Crystal & Case & Theory & Remark & Magnitude of the difference between its faces' vacuum levels [eV] \\
\hline
substrate-free ZrO2 film 2 cation layers thick, cut parallel to the (110) plane of the tetragonal P42/nmc crystal & top and bottom surfaces each with 2 H2O added per 26 Å², Miller indices of the 3.6 × 3.6 × 5.2 Å cell & r2SCAN+rVV10 & not checked against measurements; sensitive to the arrangement of H & 0.01 \\
M-phase (P21/c) Hf0.5Zr0.5O2 (111) film with 5 layers of metal ions and vacuum on both sides & cations ordered in alternating Hf and Zr planes, 1 HCl per surface, in-plane cell area 49 Å² & PBEsol on r2SCAN+rVV10 geometries & not checked against measurements; sensitive to the arrangement of H & 0.03 \\
a free-standing (100) film of 6 cation layers cut from antipolar orthorhombic (Pbca) HfO2 & indexed on a 10.0 × 5.2 × 5.0 Å cell, with 2 H2O taken up on each face per 26 Å² cell & LDA on r2SCAN+rVV10 geometries & not checked against measurements; sensitive to the arrangement of H & 0.00 \\